DFT results

[r2SCAN+rVV10//rev-vdW-DF2] HiPr-amd adsorbed on Cu(111), HiPr-amd: N,N'-diisopropylacetamidine (remark: the same calculation in rev-vdW-DF2 missed its lab check on binding energies): harmonic free energy of adsorption at 10 Pa and 200 °C = 0.07 eV, harmonic free energy of adsorption at 10 Pa and 300 °C = 0.36 eV, harmonic free energy of adsorption at 10 Pa and 400 °C = 0.65 eV
[PBEsol (partly with r2SCAN force constants) + T-matrix and Boltzmann transport] cubic boron nitride [F4̄3m, cubic], Mg substitutional on B, charge -1, no free-carrier scattering, 1e20 defects/cm³ (remark: the same calculation in r2SCAN missed its lab check on dopants that give free carriers; the defect's scattering is probably a little low): avg. phonon-defect relaxation rate 1/τ_def (f = 3 THz) = 0.23 ns⁻¹, avg. phonon-defect relaxation rate 1/τ_def (f = 4 THz) = 0.84 ns⁻¹, avg. phonon-defect relaxation rate 1/τ_def (f = 6 THz) = 8.5 ns⁻¹, avg. phonon-defect relaxation rate 1/τ_def (f = 8 THz) = 130 ns⁻¹, avg. phonon-defect relaxation rate 1/τ_def (f = 12 THz) = 130 ns⁻¹, avg. phonon-defect relaxation rate 1/τ_def (f = 16 THz) = 110 ns⁻¹
[HSE06 ΔSCF on r2SCAN geometries] amorphous In₂O₃, In atom (neighbours O at 2.09, 2.12, 2.20 and 2.20 Å; H at 1.73 Å; nearest metal In at 3.07 Å; 1.73 Å from the defect) at interstitial H (charge -1; as H on metal; nearest metals In at 1.7 Å, In at 2.0 Å, In at 3.0 Å, In at 3.1 Å and In at 3.1 Å) (remark: not checked against measurements; a learned potential made the glass; usually not the lowest form at this charge; includes a lasting rearrangement of the glass; without the cell's charged background, about 0.2 eV higher per unit of positive charge): indium 3d core-level binding energy minus its mean value in the film without defects = 0.22 eV
[RPBE on rescaled r2SCAN geometries] cubic tungsten [Im3̄m, cubic], O interstitial, under 1 bar of O2, if no compound forms (remark: the same calculation in r2SCAN missed its lab check on heats of solution): log₁₀ ceq (dissolved O atoms per host atom, T = 100 °C) = -21.1, log₁₀ ceq (dissolved O atoms per host atom, T = 400 °C) = -13.6, log₁₀ ceq (dissolved O atoms per host atom, T = 800 °C) = -10.0
[transition-state theory on RPBE with r2SCAN+rVV10's prefactor] single Mo atom adsorbed on clean orthorhombic NiSi(010) (Pnma axes, b shortest) (remark: the same calculation in r2SCAN+rVV10 missed its lab check on barriers; the thin slab distorts; the surface is metastable, as it has a lower form): rate constant k_hop(25 °C) per path, easiest direction = 1.8e-18 s⁻¹, rate constant k_hop(100 °C) per path, easiest direction = 2.6e-12 s⁻¹, rate constant k_hop(250 °C) per path, easiest direction = 2.7e-05 s⁻¹, rate constant k_hop(400 °C) per path, easiest direction = 0.21 s⁻¹
[a collision-limit estimate on ωB97M(2)//PBE0-D3(BJ)] gas-phase reaction TiCpCl3 → TiCpCl2 + Cl (remark: not checked against measurements): log10 of the upper limit to the high-pressure-limit rate constant (s⁻¹) at 200 °C = -21.4, log10 of the upper limit to the high-pressure-limit rate constant (s⁻¹) at 300 °C = -14.5, log10 of the upper limit to the high-pressure-limit rate constant (s⁻¹) at 400 °C = -9.7
[rev-vdW-DF2] step in which adsorbed MoO₂I₂ and adsorbed Si react to give adsorbed MoO₂I and adsorbed SiI on Mo(321) (remark: this method puts whole depositions too far uphill): surface reaction energy ΔE, each adsorbate in its own cell = 2.08 eV
[PBEsol + Boltzmann transport with a constant mean free path] orthorhombic AsCV₃ [Cmcm, orthorhombic], r2SCAN structure, axes a < c < b (remark: not checked against measurements): three-axis average of the transverse orbital MR at a field-mean free path product of 100 T nm = 2.3 %, three-axis average of the transverse orbital MR at a field-mean free path product of 1000 T nm = 41 %, longitudinal orbital magnetoresistance Δρ/ρ at Bℓ = 100 T nm, averaged over three axes = 1.0 %, longitudinal orbital magnetoresistance Δρ/ρ at Bℓ = 1000 T nm, averaged over three axes = 18 %
[r2SCAN-D4//ωB97X-D3(BJ)] gas-phase dissociation SiH3(iPr-amd) → SiH2(iPr-amd) + H, iPr-amd: N,N'-diisopropylacetamidinato (remark: not checked against measurements): BDE(0 K) = 3.56 eV
[r2SCAN + T-matrix and Boltzmann transport] corundum-type gallium oxide, As substitutional on O, charge -1, no free-carrier scattering, 1e20 defects/cm³, 300 K, relaxation-time approximation (remark: this method missed its lab check on dopants that give free carriers; the defect's scattering is probably a little low): upper cutoff frequency for 50% of the cumulative phonon thermal conductivity = 2.5 THz, phonon MFP Λ at κ_cum/κL = 50% = 40 nm
[DD-PBE0] one N atom replacing one O atom in a-InGaZnO₄, at an O site originally bonded to Ga at 1.84 Å, Zn at 1.96 Å, In at 2.19 Å (remark: a learned potential made the glass; not checked against measurements, and a related check on crystals missed; one site in one model; includes a lasting rearrangement of the glass): ΔE_rxn of O vacancy filling (½N₂ reference, charge 0 → -1, EF = EC, negative when favored) = -0.30 eV, ΔE_rxn of O vacancy filling (½N₂ reference, charge +2 → -1, EF = EC, negative when favored) = -0.41 eV
[transition-state theory on ωB97M-V//r2SCAN+rVV10] amorphous SiO₂ with a methylated surface, used as a model of SiOCH, having 2.8 Si-CH₃ and 1.4 OH per square nanometer, reaction Ru(tmm)(CO)3 → Ru(tmm)(CO)2* + CO (Ru(tmm)(CO)3 = tricarbonyl(trimethylenemethane)ruthenium) at a full inhibitor layer of HCOOH (bound by HCOOH + OH* → CHO2* + H2O; 1.4 per nm²), less one molecule per cell,, 1.45 nm² cell, gas at 10 Pa (remark: not checked against measurements; an unconfirmed saddle; one patch of a glass that a learned potential made; the slab may have a lower form; with estimated vibrations): Arrhenius parameter Ea for the rate constant from the adsorbed state at 250 °C = 1.62 eV, base-10 logarithm of the unimolecular rate constant from the adsorbed state in s⁻¹ at 250 °C = -2.6, log10 of the back-reaction rate constant in s⁻¹ at 250 °C = 8.1, log10 of the reaction probability at 250 °C = -15.7
[r²SCAN] IrAl [Pm-3m], free-standing 1.33 nm diameter [111] nanowire, 54 atoms per repeat, as Al27Ir27, 300 K, current along the wire (remark: not checked against measurements; magnetic here, unlike the bulk, perhaps spuriously; functionals differ widely on its moments; its moments gain little, and may vanish with more k-points; the k-mesh may miscount a channel): Sharvin conductance at a Fermi-level offset of -0.2 eV = 6.73 G₀, Sharvin conductance at a Fermi-level offset of -0.1 eV = 7.16 G₀, Sharvin conductance at a Fermi-level offset of +0.1 eV = 6.05 G₀, Sharvin conductance at a Fermi-level offset of +0.2 eV = 6.10 G₀
[rev-vdW-DF2//r2SCAN+rVV10] bare TiN(100), bis(ethylcyclopentadienyl)ruthenium adsorbed on a full inhibitor layer of trimethoxy(phenyl)silane (bound by SiPh(OMe)3 → SiC8H11O2* + CH3O*; 1.1 per nm²), less one molecule per cell,, 1.78 nm² cell (remark: not checked against measurements): molecular adsorption energy (negative if bound) = -1.08 eV
[optB88-vdW//rev-vdW-DF2] the reaction RuCl2(CO)2* → RuCl2(CO)* + CO* on Al-terminated RuAl(100) (remark: this method puts whole depositions too far uphill): surface reaction energy ΔE, each adsorbate in its own cell = 0.69 eV
[rev-vdW-DF2//r2SCAN+rVV10] EtI adsorbed on Si0.5Ge0.5(100)-(2×1), with one H on each dimer atom, coverage 0.82 per nm², intact (remark: not checked against measurements; one random arrangement of the alloy): Ead (negative values indicate attraction to the surface) = -0.31 eV
[B2GP-PLYP-D3(BJ)//ωB97X-D3(BJ)] gaseous FeBr, name: iron monobromide (remark: not checked against measurements): vertical detachment energy (VDE) of the anion = 1.59 eV
[HSE] O-vacancy defect near the interface of an amorphous HfO₂ film on amorphous InGaZn₄O₇, 1.0 Å into the amorphous HfO2 from interface 1, at a site bonded to 2 Hf + 1 Zn (remark: one site in one model; one charge is only metastable; the defect moves or rebonds away from this site; not converged with the cell's size; a charge may be bound only by the small cell; a lower structure may be missing; this method missed its lab check): (+2/+1) charge transition level above the VBM of amorphous InGaZn₄O₇ = 5.23 eV, (+2/+1) charge transition level below the CBM of amorphous InGaZn₄O₇ = -2.75 eV, (+2/+1) charge transition level above the VBM of amorphous HfO₂ = 4.96 eV, (+2/+1) charge transition level below the CBM of amorphous HfO₂ = 0.59 eV
[DFT-LDA] rock-salt Al₀.₈₃Sc₀.₁₇N doped with 12.5 at.% Lu (cation basis), stress-free, one quasi-random Al34Sc8Lu6N48 cell (remark: the same calculation in r2SCAN+rVV10 missed its lab check): energy relative to the wurtzite phase = 96.6 meV per formula unit
[RPBE//r2SCAN+rVV10] bare Ru(0001), reaction C2H5S* + H2 → EtSH + H* at a full inhibitor layer of ethanethiol (bound by EtSH → C2H5S* + ½ H2; 6.3 per nm²), 1.57 nm² cell (remark: r2SCAN+rVV10 missed its lab check on layers' densities and losses; a lower path may exist): activation barrier from the adsorbed state = 1.12 eV, transition-state energy referenced to the reactants at infinite separation = 1.15 eV, highest barrier measured from an on-path minimum = 1.01 eV
[rev-vdW-DF2] N substituting for one Co atom 4.0 Å beneath the (0001) surface of ferromagnetic Co, N relaxes off the site (remark: this method missed its lab check on pure metals): substitutional formation energy E_f (μ_N from gaseous NH₃ minus 3/2 H₂, μ_Co from ferromagnetic solid Co) = 2.69 eV
[RPBE//rev-vdW-DF2] reaction Ir(MeCp)(chd)* + O* → Ir(cyclo[C(CH2)CHCHCHCH])(chd)* + OH* on Ir(111), chd: 1,3-cyclohexadiene: activation energy relative to the separately adsorbed reactants = 1.07 eV
[HISS + transition-state theory with r2SCAN prefactors] H interstitial in amorphous In-Zn-O (In:Zn = 2:1), 168-atom sample no. 6 (remark: a learned potential made the glass; the activation energy is too high, to judge by measurements): diffusion activation energy of the defect (charge state +1, 100–400 °C) = 1.01 eV, base-10 logarithm of the diffusivity prefactor D0 in cm²/s in the +1 charge state, 100–400 °C = -2.1
[a collision-limit estimate on CCSD(T)//PBE0-D3(BJ)] gas-phase reaction [Ga(NEtMe)]2 → 2 Ga(NEtMe) (remark: not checked against measurements): log10 of the upper limit to the high-pressure-limit rate constant (s⁻¹) at 200 °C = 9.4, log10 of the upper limit to the high-pressure-limit rate constant (s⁻¹) at 300 °C = 11.2, log10 of the upper limit to the high-pressure-limit rate constant (s⁻¹) at 400 °C = 12.4